First-principles data

r2SCAN+rVV10 on rescaled r2SCAN geometries run on TiC [Fm-3m], interstitial N, N takes a site of C and pushes that atom out, under 1 bar each of NH3 and H2, if no compound forms (remark: not checked against measurements; the lowest interstitial has a host atom off its site, which may take a high barrier to reach; in the undisturbed crystal it would dissolve less, bind to vacancies much more strongly and perhaps move faster) finished: common logarithm of the equilibrium N-to-host atom ratio in solid solution at 100 °C = -20.6, common logarithm of the equilibrium N-to-host atom ratio in solid solution at 400 °C = -10.4, common logarithm of the equilibrium N-to-host atom ratio in solid solution at 800 °C = -5.4